First-principles data

Crystal, Space group, Case, Functional, Nuclear quadrupole splitting of Au [mm/s], Principal component of the electric field gradient at the gold site [×10²¹ V/m²], Quadrupole asymmetry parameter for gold
AgAuSn4, P2/m, recoil-free γ-ray resonance absorption by gold-197, DFT (r2SCAN), -0.26, -2.26, 0.78
ScAu2Zn2Ga, P-3m1, recoil-free γ-ray resonance absorption by gold-197, DFT (r2SCAN), 1.86, 17.5, 0.00